rev-vdW-DF2 predicts that the transition state for diffusion of F into the Si-terminated Mo3Si(110) surface (1.5 F atoms/nm², between its most stable site up to 2.15 Å deep and that 2.15 to 4.3 Å deep) has a maximum host-atom displacement of 0.51 angstrom and a host-lattice distortion energy E_dist of 2.40 eV.
rev-vdW-DF2 predicts that subsurface H interstitial at the Si-terminated (112) surface of tetragonal MoSi2 (1.2 H atoms/nm², most stable site up to 2.15 Å deep) has a maximum host-atom displacement of 0.52 angstrom and a host-lattice distortion energy E_dist of 0.46 eV.
rev-vdW-DF2 gives the saddle point for O migration into the Ru(10-10) surface (1.4 O atoms/nm², between its most stable site up to 2.15 Å deep and that 2.15 to 4.3 Å deep) a maximum host-atom displacement of 0.49 angstrom and a host-lattice distortion energy E_dist of 2.25 eV.
rev-vdW-DF2 predicts that the saddle point for O migration into the Rh(111) surface (the most weakly bound atom of an adsorbed layer of 10.6 O atoms/nm² (6 per cell), with the others left on the surface, between its most stable site up to 2.15 Å deep and that 2.15 to 4.3 Å deep) has a maximum host-atom displacement induced by all O atoms in the cell of 0.85 angstrom and an O-induced host strain energy (supercell total for all O atoms) of 3.82 eV.
rev-vdW-DF2 predicts that atomic B on the Al-terminated RuAl(100) surface (1.4 B atoms/nm², most stable site) has a maximum host-atom displacement of 0.14 angstrom and a host-lattice distortion energy E_dist of 0.37 eV.
rev-vdW-DF2 predicts that the transition state for inward diffusion of H at CoSi(100) with mixed Co/Si termination (1.3 H atoms/nm², between its most stable site up to 2.15 Å deep and that 2.15 to 4.3 Å deep) has a maximum host-atom displacement of 0.26 angstrom and a host-lattice distortion energy E_dist of 0.44 eV.
rev-vdW-DF2 predicts that the transition state for diffusion of O into the Ir(111) surface (1.7 O atoms/nm², between its most stable site up to 2.15 Å deep and that 2.15 to 4.3 Å deep) (remark: magnetic, but relaxed without spin; the saddle leads to a state with a displaced host atom) has a maximum host-atom displacement of 1.41 angstrom and a host-lattice distortion energy E_dist of 4.91 eV.